wurtzite AlN(0001) film sandwiched between O-terminated RuO2(101) electrodes under short-circuit conditions, 8 cation planes thick, rutile RuO2 strained to fit the film, single domain, at the interface that the polarization points away from by r²SCAN+rVV10 (remark: not checked against measurements; an electrode reconstructed; an interface reacted) -> surface density of contacts between the film's Al and the electrode's O 16.0 per nm², shortest contact distance between film Al and electrode O atoms 1.81 Å, mean interfacial bond length between film Al and electrode O 1.85 Å, surface density of contacts between the film's N and the electrode's Ru 14.0 per nm², shortest contact distance between film N and electrode Ru atoms 1.91 Å, mean interfacial bond length between film N and electrode Ru 2.12 Å